Within r²SCAN+rVV10, monoclinic C11H18BNO5 (P21) is found to have a C 2p orbital occupancy per atom of 2.8, a mean energy of the filled carbon 2p states measured from the valence band edge of -4.25 eV, a H 1s orbital occupancy per atom of 0.6, a mean energy of the filled hydrogen 1s states measured from the valence band edge of -5.55 eV, a B 2p orbital occupancy per atom of 1.3 and a mean energy of the filled boron 2p states measured from the valence band edge of -4.27 eV.